Computed values

gaseous Sb(CF3)2 (name: bis(trifluoromethyl)antimony) was studied in CCSD(T)//ωB97X-D3(BJ) (remark: not checked against measurements), where its vertical ionization energy equals 9.40 eV, its adiabatic ionization energy (the cation is rearranged) equals 8.57 eV, its vertical electron affinity equals 2.32 eV, its adiabatic electron affinity equals 2.49 eV and its anion vertical detachment energy equals 2.62 eV.
Within B2GP-PLYP-D3(BJ)//ωB97X-D3(BJ), gaseous BPhCl2 (name: dichloro(phenyl)borane) (remark: not checked against measurements) is found to have a vertical ionization energy of 9.57 eV, an adiabatic ionization energy of 9.31 eV, a vertical electron affinity of 0.38 eV, an adiabatic electron affinity of 0.60 eV and an anion vertical detachment energy of 0.72 eV.
Within B2GP-PLYP-D3(BJ)//ωB97X-D3(BJ), gaseous Ni(OH)(iPr-amd) (name: (N,N'-diisopropylacetamidinato)(hydroxo)nickel) (remark: not checked against measurements) is found to have a vertical ionization energy of 7.69 eV, an adiabatic electron affinity of 1.40 eV and an anion vertical detachment energy of 1.67 eV.
gaseous S(NEt2)2 (name: bis(diethylamido)sulfur) was studied in r2SCAN-D4//ωB97X-D3(BJ) (remark: not checked against measurements), where its vertical ionization energy equals 7.68 eV and its adiabatic ionization energy equals 6.67 eV.
gaseous ZrCl3(hfac) (name: trichloro(hexafluoroacetylacetonato)zirconium) was studied in ωB97M-V//ωB97X-D3(BJ) (remark: not checked against measurements), where its vertical ionization energy equals 10.77 eV, its adiabatic ionization energy equals 10.15 eV, its vertical electron affinity equals 2.34 eV, its adiabatic electron affinity equals 3.08 eV and its anion vertical detachment energy equals 3.70 eV.
gaseous SiPhF2 (name: difluoro(phenyl)silicon) was studied in CCSD(T)//ωB97X-D3(BJ) (remark: not checked against measurements), where its vertical ionization energy equals 8.37 eV, its adiabatic ionization energy equals 7.08 eV, its vertical electron affinity equals 1.22 eV, its adiabatic electron affinity equals 1.91 eV and its anion vertical detachment energy equals 2.63 eV.
gaseous GaH2(hmds) (name: (bis(trimethylsilyl)amido)dihydridogallium) was studied in PBE0-D3(BJ)//ωB97X-D3(BJ), where its vertical ionization energy equals 8.49 eV.
gaseous BH(tBu)2 (name: bis(tert-butyl)borane) was studied in PBE0-D3(BJ)//ωB97X-D3(BJ), where its vertical ionization energy equals 9.21 eV and its adiabatic ionization energy equals 8.53 eV.
gaseous WF6(thf) (name: hexafluoro(tetrahydrofuran)tungsten) was studied in PBE0-D3(BJ)//ωB97X-D3(BJ) (remark: not checked against measurements), where its vertical ionization energy equals 10.80 eV, its adiabatic ionization energy (the cation is in loosely held pieces) equals 8.99 eV, its vertical electron affinity equals 1.52 eV, its adiabatic electron affinity (the anion is in loosely held pieces) equals 3.08 eV and its anion vertical detachment energy (the anion is in loosely held pieces) equals 3.80 eV.
gaseous GaCp3 (name: tris(cyclopentadienyl)gallium) was studied in B2GP-PLYP-D3(BJ)//ωB97X-D3(BJ) (remark: not checked against measurements), where its vertical ionization energy equals 8.08 eV, its adiabatic ionization energy (the cation is rearranged) equals 7.55 eV, its adiabatic electron affinity equals 0.76 eV and its anion vertical detachment energy equals 1.72 eV.
gaseous Mg(NHMe)(NEtMe) (name: (ethylmethylamido)(methylamido)magnesium) was studied in PBE0-D3(BJ)//ωB97X-D3(BJ) (remark: not checked against measurements), where its vertical ionization energy equals 7.07 eV, its adiabatic ionization energy equals 6.89 eV, its adiabatic electron affinity equals 0.41 eV and its anion vertical detachment energy equals 1.04 eV.